At the HSE06 level, the (001) surface of Ti3MoRh intermetallic (Cmcm) (6.6 Å slab) shows a calculated bandgap of 0.00 eV.
At the PBEsol level, TiNi3Zn2 (P-3m1) shows a formation enthalpy of -0.36 eV per atom.